First-principles data

r2SCAN on r2SCAN+rVV10 geometries run on hydroxylated monoclinic ZrO2(-111), with 4.5 bridging OH per nm², Hf atom (bonded to 4 N, and to 2 O of the surface) of intact adsorbed Hf(NMe2)4, coverage 0.75 per nm² (remark: a bond of the surface opens) finished: ground-state Bader charge of Hf = 2.47 e, Bader charge of Hf with the core hole (hole charge included) = 2.48 e, Bader electrons gained by the adsorbate upon core-hole creation (overestimates the charge transfer) = 0.29
HSE06 run on beta-gallium oxide (space group C2/m), F_O-V_Ga associate, on the Ga site with 4 O neighbours at a mean 1.84 Å and the O site with 3 Ga neighbours at a mean 1.91 Å, net spin 3 μB at charge +1 and 2 μB at charge 0, in a metastable form at charge +1 finished: E(0/+1) - E_VBM = 0.56 eV, E_CBM - E(0/+1) = 3.64 eV
PBEsol ΔSCF on r2SCAN+rVV10 geometries run on aminated monoclinic HfO₂(001) with 3.8 × 10¹⁴ cm⁻² bridging NH₂ and 3.8 × 10¹⁴ cm⁻² bridging OH, surface Hf atom (bonded to 5 O and N, and to S of the adsorbate; 1.3 Å below the adsorbate-free surface's top heavy atom) beside intact adsorbed H2S, coverage 0.95 per nm² (remark: its lab check passed, but had no case like this; the surface is metastable, as it has a lower form; less sure for a transition metal in a compound) finished: XPS chemical shift of Hf 4f7/2 from the substrate component = -0.18 eV
RPBE ΔSCF on r2SCAN+rVV10 geometries run on bare Ru(0001), C atom (bonded to H and 2 C) of intact adsorbed HfCp2Me2, coverage 0.99 per nm² (remark: not checked against measurements; partly dissociated, with a bond stretched by over 18%) finished: core-level C 1s binding-energy shift (relative to C bonded to H, 2 C and Hf in gaseous HfCp2Me2, after adding the adsorbate-free surface's work function) = -1.05 eV
r2SCAN run on alpha-gallium nitride, Ca_Ga-Fᵢ associate, in its lowest form at each charge (remark: not checked against measurements) finished: lowest principal value of the defect elastic dipole, q = -2, Fermi energy at the valence-band maximum (expansion positive) = 21.4 eV, intermediate principal component of the defect elastic dipole in charge state -2, Fermi energy at the valence-band maximum, positive for a defect that expands the host = 23.2 eV, P1 in the -2 charge state for EF = Ev (elastic dipole principal values ordered P1 ≥ P2 ≥ P3, positive for dilatation of the crystal) = 25.2 eV
rev-vdW-DF2 run on reaction Sc(acac)3* → Sc(acac)2* + acac* on Al/Sc-terminated Al3Sc(111) precovered with 4.9 CH3 per nm², 2.03 nm² cell, acac: acetylacetonate (remark: this method missed its lab check on clean surfaces' barriers; DFT didn't follow the whole path; it binds differently on the clean surface) finished: TS energy shift, covered minus clean surface, gas-referenced = 1.91 eV
HSE06 run on C-type yttrium oxide, Cu_Y defect, charge +2, spin 1, on the Y site with 6 O at a mean 2.28 Å, about C1 symmetry, nucleus: O with 4 Y at 2.24 to 2.33 Å, 2.8 Å from the atom with the most spin (remark: a lower, rearranged state exists) finished: ¹⁷O principal hyperfine coupling constant (smallest in magnitude) = 1.02 MHz, ¹⁷O HFC principal value Aii (second largest in magnitude) = 1.37 MHz, ¹⁷O principal hyperfine coupling constant (largest in magnitude) = -8.72 MHz, A_iso^core(¹⁷O) = 2.72 MHz
PBE0-D3(BJ)/SMD//B3LYP-D4 run on wet-etch step in which aqueous F⁻ together with NH₄⁺ breaks the Ge-Si bond of Ge(SiH₃)₂(OH)-SiH₃ (cluster model for SiGe), 3 further explicit waters, etchant at 1 mol/L, its parts already together, direct path with no adduct (remark: this method missed its lab check; no saddle was found, so a constrained structure stands in for it) finished: ΔG‡ of the first step (concerted Ge–F formation and Ge–Si cleavage) measured from the separated reactants at 25 °C = 148.6 kJ/mol
HSE06 run on rutile GeO2 (space group P42/mnm), Co on Ge's site, net spin 0 μB at charge -1 and 1 μB at charge -2, in a metastable form at charge -2 (remark: a lower electronic state was found; a real capture probably passes through an excited state; such barriers missed their lab check, and real ones can be far lower) finished: classical activation energy for electron capture at charge -1, from the CC diagram = 0.27 eV, Marcus barrier for electron capture in charge state -1 = 0.27 eV, classical hole-capture energy barrier from the crossing of the configuration-coordinate curves, initial charge -2 = 1.77 eV, Marcus-theory energy barrier to hole capture, initial charge -2 = 1.63 eV
rev-vdW-DF2 run on clean RuO₂(110), ordered monolayer of the thiol C6H6S (R-SH → RS* + H*, R = phenyl, H* on a surface anion), 2.55 molecules per nm², 1 per cell (remark: this kind of calculation missed its lab check; r2SCAN+rVV10's magnetism here may be an artefact; such tilts were far too large; without spin, though the layer may be magnetic) finished: tail-group tilt (from surface normal) = 54 degrees
HSE06 run on zinc-blende CdS (space group F-43m), Re on Cd's site finished: shortest Re–S bond length, q = 0 = 2.48 Å, off-center displacement of Re (charge state 0) = 0.03 Å
r2SCAN on r2SCAN+rVV10 geometries run on GeS₂ (amorphous), one Xe atom, at one cell's bottleneck, centred 2.59 Å from the nearest atom of the undisturbed glass, closest contact Xe to S 3.30 Å (remark: not checked against measurements; a learned potential made the glass; the top is approximate, as no saddle converged) finished: permeation energy barrier ΔE_perm (top of the easiest pathway through the glass, with the free gas as zero) = 1.19 eV, migration barrier from the lowest-energy site to the highest saddle point on the most favorable path through the glass = 0.83 eV
r2SCAN+rVV10 run on Si₀.₅Ge₀.₅(100) with OH on each dimer's Si and H on its Ge, on alternate sides of the row, with adsorbed Si₂H₆, coverage 0.82 per nm², intact (remark: not checked against measurements; one random arrangement of the alloy; at best metastable, as a reacted form is lower in r2SCAN+rVV10) finished: electronic adsorption energy ΔE_ads, exothermic negative = -0.46 eV
DD-PBE0 on HSE06 geometries run on diamond-cubic germanium, In_Ge-N_Ge associate, at the measured lattice, charge -1, spin 1/2, about C3v symmetry, nucleus: Ge with 4 Ge at 2.44 to 2.50 Å, 2.5 Å from the atom with the most spin, mean of 6 alike (remark: the cell is far too small for this state; sensitive to the k-mesh; rough, as it's sensitive to the k-mesh; the isotropic part lacks core polarization) finished: a_iso(⁷³Ge) = -13.6 MHz, ⁷³Ge dipolar hyperfine constant T (A∥ = a_iso + 2T) = -0.56 MHz
rev-vdW-DF2 run on 5-atom Pd nucleus on a substrate-free MoS₂ monolayer with one S vacancy for every 16 top S sites, lowest form found, unreacted with the surface (remark: the same calculation in r2SCAN+rVV10 missed its lab check) finished: formation energy per atom with respect to bulk metal = 1.02 eV, cluster binding energy per atom with respect to atoms in vacuum (> 0 if bound) = 3.00 eV
r2SCAN run on amorphous In-Ga-Zn oxide (In:Ga:Zn = 1:2:1), O atom (bonded to 2 In and 1 Ga; 2.86 Å from the defect) at an O vacancy with two H 2.2 and 4.7 Å away (charge +2; as one H on metal and a hydroxyl; the missing O was bonded to 2 In, 1 Ga and 1 Zn; the metals nearest to the vacant site are Zn at 2.0 Å, Ga at 2.1 Å, In at 2.5 Å, In at 2.9 Å and Ga at 3.2 Å) (remark: not checked against measurements; a learned potential made the glass; without the cell's charged background, about 0.2 eV higher per unit of positive charge; with the core hole its sign may differ) finished: initial-state O 1s binding energy relative to the average for oxygen in the defect-free film = -0.45 eV, initial-state chemical shift of the O 1s XPS binding energy from the same atom's defect-free value = 0.10 eV